DFT results

Within PET-MAD-S 1.6 (machine-learned potential), Sr4Te3 (space group R-3m) (+2% uniaxial strain along [11-20]) is found to have a lowest optical phonon at the zone centre (negative if imaginary) of 35.93 cm⁻¹.
Within r2SCAN+D3(BJ)-ATM, SnCdK$_2$S$_4$ (space group C2) (+1.6% [010] uniaxial strain) is found to have a volume of 28.0 Å³ per atom.
SrAuAs (space group P63/mmc) (on the lattice of SrAgAs) was studied in LDA (remark: doubtful: differences from other cells or methods may come from unequal k-meshes, smearings or other settings; without LO-TO splitting), where its top optical phonon equals 174 cm⁻¹.
Ga$_2$Ca$_2$O$_5$ (space group Fmmm) was studied in HSE06, where its energy of formation equals -2.45 eV per atom.
ZrTe$_2$S (space group P2$_1$/m) (lattice fixed to that of TiTe$_2$S) was studied in HSE06+D3(BJ), where its calculated band gap equals 0.00 eV.
MgCa$_2$SbAs (space group Cmc2$_1$) was studied in PBEsol, where its hole mass (harmonic mean over directions) equals 0.256 m_e, its shear modulus (Hill average) equals 28.73 GPa, its Young's modulus (Hill average) equals 70.41 GPa, its Poisson's ratio (Hill average) equals 0.225 and its longitudinal speed of sound in a polycrystal equals 4.626 km/s.
Sn$_2$TiZr$_5$ (space group I4/mmm) was studied in HSE06, where its calculated band gap equals 0.00 eV.
Within PBEsol, Hg$_5$SSe$_4$ (space group R3m) is found to have a bulk modulus of 53 GPa.